First-principles data

Formula	Space group	System	Theory	Remark	Result	experiment
V5Te4	#87	shear strain of +0.75% between the [001] and [110] directions	PBEsol	-	computed band gap 0.00 eV	-
ZrNbSi2Bi2	#99	uniaxially strained by -1.2% along [001]	HSE06	-	computed band gap 0.00 eV	-
TbSF	#129	-	SevenNet-0 (machine-learned potential)	-	formation energy -3.01 eV/atom	-
Mn2IrCo2PdGa2	P-4m2	at 4 GPa	optB86b-vdW	-	computed band gap 0.00 eV	-
Cu6SnWSe8	#216	-	HSE06	-	computed smallest direct gap 1.117 eV	-
In7GaP5Sb3	#160	(0001) biaxial strain, ε = +0.75%	r2SCAN	-	lattice constant a 4.339 Å; lattice constant c 84.40 Å; density 5.045 g/cm³; mean distance to the nearest neighbour 2.577 Å; shortest distance from Ga to its first shell of neighbours 2.367 Å; longest distance from Ga to its first shell of neighbours 2.658 Å	-
In5BP2As4	#99	-	PBEsol	-	formation energy 0.18 eV/atom	-
Cs2SrSnGeTe4	#8	-	PBEsol	-	hole mass (harmonic mean over directions) 0.442 m_e	-
gallium niobate	#12	(001) biaxial strain, ε∥ = +4.5%, ε⊥ = 0	MACE-MPA-0 (machine-learned potential)	-	energy relative to the unstrained cell 52.43 meV/atom; mean in-plane stress, positive in tension 12.45 GPa	-
MgGeAl2In2O8	#8	-	PBEsol	-	hole mass (harmonic mean over directions) 1.659 m_e	-
In6GaN7	#146	uniaxially strained by -2.4% along [1-100]	r2SCAN	-	lattice constant c 8.578 Å; density 6.852 g/cm³; mean distance to the nearest neighbour 2.082 Å; shortest distance from Ga to its first shell of neighbours 1.961 Å; longest distance from Ga to its first shell of neighbours 1.973 Å; mean transverse strain 0.738 %	-
TaNb9	#123	-	LDA	-	density of states within about 0.2 eV of the Fermi level 1.599 states/eV per atom	-
InB4P3N2	#160	-	GFN1-xTB (tight binding)	-	volume 11.8 Å³/atom	-
CaYCo2Ga	Imm2	-	r2SCAN	-	bulk modulus 86 GPa	-
InB3AsSb3	#25	-	PET-MAD-S 1.6 (machine-learned potential)	without LO-TO splitting	highest zone-center phonon 667 cm-1	-
NaAgO2	#63	-	GW (G0W0@HSE06)	-	computed band gap 2.98 eV	-
Cd2Hg2Se3Te	#156	-	PET-MAD-S 1.6 (machine-learned potential)	-	lowest optical phonon at the zone centre (negative if imaginary) 15.71 cm⁻¹	-
La5Pb4	C2/m	-	PBEsol	-	density of states within about 0.2 eV of the Fermi level 0.750 states/eV per atom	-
ZrRu5Si4	#123	shear strain of +1.12% between the [001] and [100] directions	r2SCAN	-	mean distance to the nearest neighbour 2.515 Å; shortest distance from Zr to its first shell of neighbours 2.857 Å; longest distance from Zr to its first shell of neighbours 3.262 Å	-
Ba3Sn2O7	#65	(100) biaxial strain, ε∥ = -2.4%, ε⊥ = 0	r2SCAN	-	energy relative to the unstrained cell 11.28 meV/atom; mean in-plane stress, positive in tension -4.802 GPa	-
NiZn2In	P63/mmc	on the lattice of NiZn2Al	r2SCAN	-	mean distance to the nearest neighbour 2.385 Å; mean distance from the In site to its 3 nearest neighbours 2.343 Å	-
stannite Cu2HgSnSe4	#121	(001) biaxial strain, ε = -1%	r2SCAN	-	computed band gap 0.00 eV	unstrained Cu2HgSnSe4 (stannite, I-42m): band gap 0.17 eV (300 K, direct)
HfMo2N2	#71	-	vdW-DF3-opt1	-	formation energy -0.87 eV/atom	-
Sc4NiPt2Pd	#166	-	PBEsol	-	volume 16.9 Å³/atom	-